Computed values

We ran DFT-PBEsol on a (110)-oriented zincblende ZnS surface [F-43m] (11.4 Å thick film) and found that its mean distance to the nearest neighbour is 2.279 Å, its distance between the film's outermost nuclei is 9.779 Å and its shortest distance between two atoms is 2.246 Å.

We ran DFT-PBE on the (100) surface of MgZnO2 [Pmn21] (9.9 Å film) and found that its mean distance to the nearest neighbour is 1.947 Å, its distance between the film's outermost nuclei is 8.287 Å and its shortest distance between two atoms is 1.888 Å.

When an ultrathin sheet of HfSn3Se6S2 is calculated with DFT-PBEsol, the mean distance to the nearest neighbour is 2.637 Å, the height between the outermost atoms is 3.225 Å, the lattice constant a is 7.514 Å, the lattice constant b is 12.98 Å, the mean distance from Se to its 3 nearest neighbours is 2.696 Å and the mean distance from S to its 3 nearest neighbours is 2.590 Å.

When an ultrathin sheet of CdCl2 [P-4m2] (3-layer stack) is calculated with r2SCAN+D3(BJ), the mean distance to the nearest neighbour is 2.481 Å.

When a (100)-oriented MnVO4 surface [Pmn2_1] (4.3 Å thick film) is calculated with DFT-PBE, the mean distance to the nearest neighbour is 1.748 Å, the distance between the film's outermost nuclei is 5.457 Å and the shortest distance between two atoms is 1.594 Å.

When a (001)-oriented HfSn surface [P2_13] (11.2 Å thick film) is calculated with DFT-PBEsol, the mean distance to the nearest neighbour is 2.921 Å, the distance between the film's outermost nuclei is 9.422 Å and the shortest distance between two atoms is 2.896 Å.

We ran DFT-PBE on a (110) film of NiPt (about 8 Å thick ({100} on the underlying cubic axes), with Sn for the outermost Pt) and found that its mean distance to the nearest neighbour is 2.606 Å, its height between the outermost atoms is 6.198 Å and its distance from a replaced site to the nearest atom of the rest of the film is 2.661 Å.

We ran DFT-PBEsol on BaCaSn2O6 [I-42m] (remark: doubtful) and found that its mean distance to the nearest neighbour is 2.168 Å and its lattice constant c is 8.256 Å.

We ran DFT-PBEsol on a (100)-oriented Si3CGe2 surface [I-4m2] (7.2 Å thick film) and found that its mean distance to the nearest neighbour is 2.141 Å, its distance between the film's outermost nuclei is 6.340 Å and its shortest distance between two atoms is 1.848 Å.

We ran DFT-PBE on a (11-20)-oriented NiZnSe2 surface [R-3m] (5.4 Å thick film) and found that its mean distance to the nearest neighbour is 2.456 Å, its distance between the film's outermost nuclei is 3.678 Å and its shortest distance between two atoms is 2.327 Å.

When an ultrathin sheet of ordered InSe0.5S0.5 [R3m] (4-layer stack) is calculated with PBE+D3(BJ), the mean distance to the nearest neighbour is 2.593 Å, the height between the outermost atoms is 29.78 Å and the mean spacing of the layers is 8.170 Å.

When a (11-20)-oriented Sn2GeSeTe2 surface [P3m1] (6.5 Å thick film) is calculated with DFT-PBE, the mean distance to the nearest neighbour is 2.739 Å, the distance between the film's outermost nuclei is 4.391 Å and the shortest distance between two atoms is 2.564 Å.

We ran rev-vdW-DF2 on an ultrathin sheet of AsN [Cmc2_1] (1 layer thick) and found that its mean distance to the nearest neighbour is 1.907 Å, its height between the outermost atoms is 2.173 Å, its lattice constant a is 2.972 Å and its lattice constant b is 3.980 Å.

When a (110)-oriented B1 YN surface (6.9 Å thick film) is calculated with DFT-r2SCAN, the mean distance to the nearest neighbour is 2.232 Å, the distance between the film's outermost nuclei is 4.972 Å and the shortest distance between two atoms is 2.224 Å.

When an ultrathin sheet of Sb2Te2S is calculated with DFT (LDA), the mean distance to the nearest neighbour is 2.710 Å, the height between the outermost atoms is 6.515 Å, the lattice constant a is 8.087 Å, the lattice constant b is 10.19 Å, the mean distance from Te to its 3 nearest neighbours is 2.976 Å and the mean distance from S to its 3 nearest neighbours is 2.676 Å.

When a (001)-oriented TiO2 surface [Pnma] (18.1 Å thick film) is calculated with DFT-PBEsol, the mean distance to the nearest neighbour is 1.832 Å, the distance between the film's outermost nuclei is 16.80 Å and the shortest distance between two atoms is 1.773 Å.

We ran DFT-PBE on the (010) surface of Ga3Al2As4Sb [Imm2] (8.3 Å film) and found that its mean distance to the nearest neighbour is 2.488 Å, its distance between the film's outermost nuclei is 7.014 Å and its shortest distance between two atoms is 2.451 Å.

We ran DFT-PBEsol on a (11-20)-oriented MgCdZn2O4 surface [P3m1] (5.0 Å thick film) and found that its mean distance to the nearest neighbour is 1.932 Å, its distance between the film's outermost nuclei is 3.740 Å and its shortest distance between two atoms is 1.852 Å.

We ran DFT-r2SCAN on the (110) surface of MgNi2Ga [Fm-3m] (8.3 Å film) and found that its mean distance to the nearest neighbour is 2.483 Å, its distance between the film's outermost nuclei is 6.857 Å and its shortest distance between two atoms is 2.439 Å.

We ran DFT-PBEsol on a (110)-oriented V2N surface [I4_1/amd] (5.6 Å thick film) and found that its mean distance to the nearest neighbour is 1.889 Å, its distance between the film's outermost nuclei is 4.261 Å and its shortest distance between two atoms is 1.825 Å.

When an ultrathin sheet of ordered Sn0.5Ge0.5S is calculated with rev-vdW-DF2, the mean distance to the nearest neighbour is 2.500 Å, the height between the outermost atoms is 8.264 Å, the lattice constant a is 3.862 Å, the lattice constant b is 4.314 Å and the mean distance from S to its 3 nearest neighbours is 2.573 Å.

When the (001) surface of RuIn3 [P42/mnm] (3.6 Å film) is calculated with DFT-r2SCAN, the mean distance to the nearest neighbour is 2.695 Å, the distance between the film's outermost nuclei is 3.784 Å and the shortest distance between two atoms is 2.347 Å.

When a sheet of MoSeTe [P-3m1] (2 layers) is calculated with PBE+D3(BJ), the mean distance to the nearest neighbour is 2.595 Å, the height between the outermost atoms is 9.980 Å and the mean spacing of the layers is 6.407 Å.

We ran DFT (LDA) on a (110)-oriented fluorite SrF2 surface [Fm-3m] (8.0 Å thick film) and found that its mean distance to the nearest neighbour is 2.388 Å, its distance between the film's outermost nuclei is 5.993 Å and its shortest distance between two atoms is 2.359 Å.

We ran DFT-r2SCAN on a (110)-oriented half-Heusler YPtSb surface (6.9 Å thick film) and found that its mean distance to the nearest neighbour is 2.764 Å, its distance between the film's outermost nuclei is 4.943 Å and its shortest distance between two atoms is 2.688 Å.

We ran DFT (LDA) on a (010)-oriented WVO4 surface [Cmmm] (10.1 Å thick film) and found that its mean distance to the nearest neighbour is 1.892 Å, its distance between the film's outermost nuclei is 9.644 Å and its shortest distance between two atoms is 1.765 Å.

We ran PBE+D3(BJ) on an ultrathin sheet of In2Al2Se3Te3 [Pm] (1 layer thick) and found that its mean distance to the nearest neighbour is 2.605 Å, its height between the outermost atoms is 6.974 Å, its lattice constant a is 3.918 Å and its lattice constant b is 7.014 Å.

When a (10-10)-oriented Hf2S surface [P6_3/mmc] (11.6 Å thick film) is calculated with DFT-PBEsol, the mean distance to the nearest neighbour is 2.557 Å, the distance between the film's outermost nuclei is 10.40 Å and the shortest distance between two atoms is 2.499 Å.

When a (11-20)-oriented ordered KCl0.6Br0.4 surface [R-3m] (4.5 Å thick film) is calculated with DFT-PBEsol, the mean distance to the nearest neighbour is 2.984 Å, the distance between the film's outermost nuclei is 2.484 Å and the shortest distance between two atoms is 2.948 Å.

When the (010) surface of NiSi [Pmmn] (13.1 Å film) is calculated with DFT-r2SCAN, the mean distance to the nearest neighbour is 2.308 Å, the distance between the film's outermost nuclei is 11.40 Å and the shortest distance between two atoms is 2.255 Å.

When a (110)-oriented ZnO surface [F-43m] (8.2 Å thick film) is calculated with DFT-PBE, the mean distance to the nearest neighbour is 1.947 Å, the distance between the film's outermost nuclei is 6.553 Å and the shortest distance between two atoms is 1.878 Å.

When a (110)-oriented zincblende MgTe surface (16.1 Å thick film) is calculated with DFT-PBE, the mean distance to the nearest neighbour is 2.782 Å, the distance between the film's outermost nuclei is 14.17 Å and the shortest distance between two atoms is 2.741 Å.